Crystal; Symmetry; Functional; Free-carrier plasma frequency [eV]; √⟨v_F²⟩ [×10⁵ m/s]; Figure of merit ρ0λ [×10⁻¹⁶ Ω m²]; Minimum plasma frequency [eV]; Maximum plasma frequency [eV]; Best-axis ρλ [×10⁻¹⁶ Ω m²]
Al₂InSr₅; I4/mcm; DFT (r2SCAN); 1.71; 2.65; 47.9; 1.56; 1.78; 45.6
Mo₂Nb₂Ti₅; C2/m; DFT (r2SCAN); 3.17; 2.26; 12.1; 2.94; 3.51; 10.2
Zn₄Ir₄La₃; Immm; DFT (r2SCAN); 3.12; 4.46; 24.1; 2.41; 3.58; 18.8
TiS; I41md; DFT (r2SCAN); 0.78; 2.88; 255; 0.44; 0.90; 196